Simulation summary

Task: estimate the r²SCAN result for Mn3Rh4Sb (space group No. 139).
Answer: reflectivity at 450 nm 44 %, reflectivity at 550 nm 52 %, reflectivity at 633 nm 51 % and reflectivity at 650 nm 51 %